When a Si dangling bond (three O back bonds) near the interface of SiO2 with the polar faces of 4H-SiC (4.6 Å into the amorphous SiO2 from interface 1, the Si face, (0001), of 4H-SiC against SiO2, total charge 0, reaction: Si• + H2 → Si-H + H) is calculated with r2SCAN + transition-state theory with a kT/h prefactor (remark: one path at one site in one model; the same calculation in HSE06 missed its lab check), the order of magnitude, log10(k/s⁻¹), of the forward rate with zero-point vibrational energy correction at 125 °C is 8.6 and the order of magnitude, log10(k/s⁻¹), of the forward rate with zero-point vibrational energy correction at 400 °C is 10.6.